Computed values

Calculations on MeCp-precovered Ru(0001) (1.9 ligands/nm²) with adsorbed H₂O (simulation cell of 1.59 nm² in the surface plane) with r2SCAN+rVV10//rev-vdW-DF2 (remark: the same calculation in rev-vdW-DF2 missed its lab check on clean surfaces; the clean surface's cell may differ in width) yield an adsorption energy relative to that on the clean surface (positive = destabilized) of 0.09 eV.
Calculations on H* on Mo(321) with 3.0 pre-adsorbed (CH₃)₃CN* per nm² (simulation cell of 1.67 nm² in the surface plane) with optB88-vdW//rev-vdW-DF2 (remark: the same calculation in rev-vdW-DF2 missed its lab check on clean surfaces; the layer has a lower arrangement that the search missed; the search may have missed a lower arrangement of the layer; the clean surface's cell may differ in width) yield an adsorption energy relative to that on the clean surface (positive = destabilized) of -0.09 eV.